Computed values

- ordered In0.5Ga0.5S (#160), nanosheet, 1L nanosheet: LDA harmonic average of the effective mass of holes over crystal directions 3.329 mₑ
- Ta3NbN4 (C2): PBEsol harmonic average of the effective mass of holes over crystal directions 0.168 mₑ, G_Hill 265.2 GPa, aggregate Young's modulus Y (VRH) 637.7 GPa, highest Γ-point phonon frequency of the simulation cell 605.5 cm-1, formation energy referenced to the I41md phases of NbN and TaN -2.621 meV atom⁻¹, Voigt-Reuss-Hill Poisson ratio ν_VRH 0.202